formula  space group  case  functional  result
Y₂ScGaN₄  Pmmm  -  DFT-r2SCAN  calculated band gap E_g 0.87 eV
YGa  Cmcm  -2% strain applied along the [100] axis  HSE12s  N(E) within ~0.2 eV of E_F 0.695 states/eV per atom; average Fermi velocity 3.510 10⁵ m/s; total energy per atom referenced to zero strain 2.915 meV/atom; uniaxial tensile stress (negative in compression) -1.885 GPa